Computed values

| Crystal | Case | Functional | Remark | Activation energy for reaction out of the adsorbed state from the Arrhenius equation at 400 °C [eV] | log10 of the frequency factor for reaction of the adsorbed molecule in s⁻¹ at 400 °C | log10 of the rate constant from the adsorbed state in s⁻¹ at 400 °C | log kb (base 10, backward reaction, s⁻¹) at 400 °C | Arrhenius-form activation energy for release of the gaseous product from the surface at 400 °C [eV] | log10 of the prefactor of desorption of the gaseous product in s⁻¹ at 400 °C |
|---|---|---|---|---|---|---|---|---|---|
| amorphous SiO2 with 4.1 OH/nm² | reaction O-H* + MoO2Cl2 → O-MoO2Cl* + HCl at a full inhibitor layer of acetic acid (bound by AcOH + OH* → C2H3O2* + H2O; 3.4 per nm²), 1.45 nm² supercell, gas pressure 10 Pa | transition-state theory on r²SCAN+rVV10 | not checked against measurements; one patch of a glass that a learned potential made; the slab has a lower form; with estimated vibrations | 1.36 | 13.2 | 3.0 | 8.3 | 0.36 | 15.6 |